## α-cristobalite SiO2(101) with 4.9 single silanols per nm², band of the Si-O stretch of OH bonded to Si (mixed with the motion of the slab's own bonds; the lower in wavenumber of 2 such; one mode per cell) at the reacting site after the step O-H* + Hf(MeCp)2Me(OMe) → O-Hf(MeCp)2(OMe)* + CH4, 1.6 nm² cell
rev-vdW-DF2 results
remark: not checked against measurements; the product may have lower forms
infrared intensity (per cell, field normal to the surface): 65 km/mol

## otherwise H-covered Si(001)-2×1, band of the Ge-Si stretch of SiH3 bonded to Ge (mixed with the motion of the slab's own bonds; one mode per cell) at the reacting site after the step SiH4(g) → SiH3* + H* (at the two atoms of one dimer (bare Si and bare Ge)), 2.4 nm² cell
rev-vdW-DF2 results
remark: not checked against measurements; the product may have lower forms
infrared intensity (per cell, field normal to the surface): 0.0 km/mol